Simulation summary

## ilmenite-type ZnSnO3, Cd-on-Sn substitution, 1 in 8
r2SCAN+rVV10 results
ΔE_sub: 5.14 eV